DFT results

| Crystal | Functional | Remark | Activation enthalpy at 298 K (one step) [kJ/mol] |
|---|---|---|---|
| gas-phase reaction AlHBr2 → AlBr + HBr | rev-vdW-DF2//PBE0-D3(BJ) | the same calculation in ωB97M-V missed its lab check on main-group barriers | 221.2 |